{"formula": "anatase (TiO2)", "case": "indium substituting for titanium", "xc": "DFT (r2SCAN)", "remark": "this charge state isn't settled", "Bader charge of the In atom (defect charge +3) [e]": 2.01, "Bader charge of the In atom (defect charge +2) [e]": 2.02, "Bader charge of the In atom (defect charge 0) [e]": 2.06, "Bader charge of the In atom (defect charge -1) [e]": 2.06}
{"formula": "m-ZrO2", "case": "sulfur substituting for oxygen, on the O site with 3 Zr neighbours at a mean 2.09 Å, net spin 0 μB at charge +2 and 1 μB at charge +1", "xc": "DD-r²SCAN + one-dimensional multiphonon theory with HSE06 coupling", "remark": "it has rearranged away from the named sites; a lower electronic state was found; one charge is never the lowest (negative U); the carrier changes its orbital on the way; the host also self-traps holes; depends on where the coupling is taken; such values missed their lab check badly, and real capture can be far faster", "direct multiphonon capture cross-section at 300 K (hole capture at charge +1) [cm²]": 3.7e-18}
{"formula": "amorphous InGaZnO4 of low density (5.24 g/cm³)", "case": "In atom (bonded to 5 O; 3.09 Å from the defect) at an O vacancy (charge 0; the missing O was bonded to 1 In, 1 Ga and 1 Zn; nearest metals Zn at 1.6 Å, Ga at 1.8 Å, In at 2.5 Å, Zn at 2.6 Å and In at 3.1 Å)", "xc": "DFT (r2SCAN)", "remark": "not checked against measurements; a learned potential made the glass; with the core hole its sign may differ", "initial-state In 1s binding-energy shift (relative to its element's mean in the defect-free film) [eV]": -0.16, "initial-state In 1s binding-energy shift (relative to the same atom without the defect) [eV]": 0.03}
{"formula": "clean monoclinic HfO2(-111) substrate after WF6 adsorption", "case": "coverage 0.76 per nm², intact", "xc": "RPA@PBEsol//r²SCAN+rVV10", "remark": "not checked against measurements; at best metastable, as a reacted form is lower in r2SCAN+rVV10", "adsorption energy (negative if bound) [eV]": -2.49}
{"formula": "amorphous SiO2 with 4.1 OH per nm²", "case": "reaction O-H* + MoCl5 → O-MoCl4* + HCl at a full inhibitor layer of (3-aminopropyl)triethoxysilane (bound by APTES + H* → SiC7H18NO2* + C2H6O; 1.4 per nm²), less one molecule per cell,, 1.45 nm² cell", "xc": "optB88-vdW//r²SCAN+rVV10", "remark": "not checked against measurements; one patch of a glass that a learned potential made; the slab has a lower form", "reaction energy (from the separated reactants to the adsorbed products) [eV]": -0.80}
{"formula": "amorphous mixed oxide of indium, gallium and zinc in the atomic proportions 1:1:4", "case": "Zn atom (bonded to 5 O; 3.11 Å from the defect) at an O vacancy (charge +2; the missing O was bonded to 1 Ga and 3 Zn; nearest metals Zn at 2.2 Å, Zn at 2.4 Å, Ga at 2.4 Å, Zn at 2.6 Å and Ga at 3.1 Å)", "xc": "HSE06 on r²SCAN geometries", "remark": "such values missed their lab check; a learned potential made the glass", "quadrupole coupling C_Q of ⁶⁷Zn [MHz]": -6.5}
{"formula": "amorphous indium gallium oxide with an atomic In:Ga ratio of 3:1", "case": "Ga atom (neighbours O at 1.82, 1.83 and 1.85 Å; H at 1.63 Å; nearest metal Ga at 3.23 Å; 1.63 Å from the defect) at an O vacancy holding one H (charge +1; as H on metal; the missing O was bonded to 3 In and 1 Ga; nearest metals Ga at 1.7 Å, In at 2.2 Å, In at 2.5 Å, Ga at 3.3 Å and In at 3.4 Å)", "xc": "DFT (r2SCAN)", "remark": "not checked against measurements; a learned potential made the glass; without the cell's charged background, about 0.2 eV higher per unit of positive charge; with the core hole its sign may differ", "initial-state Ga 1s binding-energy shift (relative to its element's mean in the defect-free film) [eV]": 0.58, "initial-state Ga 1s binding-energy shift (relative to the same atom without the defect) [eV]": 0.47}
{"formula": "the gas-phase reaction Al(acac)I2 → Al(CH3)I2 + CH3C(O)CHCO", "case": "acac: acetylacetonate", "xc": "rev-vdW-DF2//PBE0-D3(BJ)", "remark": "the same calculation in ωB97M-V missed its lab check on main-group barriers; the saddle lies below the separated products; a bond opens before this saddle, over an unknown barrier", "activation enthalpy at 298 K (one step) [kJ/mol]": 257.1}
{"formula": "HNMe2 adsorbed on W(110), with half a layer of O in threefold hollows (2×1)", "case": "coverage 0.88 per nm², intact", "xc": "rev-vdW-DF2", "remark": "not checked against measurements", "adsorption energy (negative if bound) [eV]": -1.25}
{"formula": "vacancy-compensated Mg-doped HfO2 (monoclinic, P21/c) with 3.12% Mg on cation sites and 1.56% vacancies on O sites", "case": "stress-free, one quasi-random Hf31MgO63 cell", "xc": "DFT (r2SCAN)", "remark": "not checked against measurements", "energy relative to the polar Pca21 phase [meV per formula unit]": -62.0}
{"formula": "CH3C(CH3)NH adsorbed on TiN(100) exposing both N and Ti atoms", "xc": "rev-vdW-DF2", "shortest bond from adsorbate N to surface Ti [Å]": 2.23, "C-C bond length within the adsorbate [Å]": 1.50, "C-N bond length within the adsorbate [Å]": 1.29}
{"formula": "one Sn atom on suspended single-layer 1H-MoS2 with a vacancy cluster of one Mo plus three nearest-neighbour S atoms, cut from the top face", "case": "where it lands from above, in a periodic sheet of 77 atoms", "xc": "HSE06+rVV10 on r²SCAN+rVV10 geometries", "highest filled level relative to the vacuum (on the atom's side) [eV]": -5.78, "lowest empty level relative to the vacuum (on the atom's side) [eV]": -4.93}